[PBE] SiGeO₄ (Cmmm, #65), (010) slab, 6.2 Å film: ionisation energy = 7.96 eV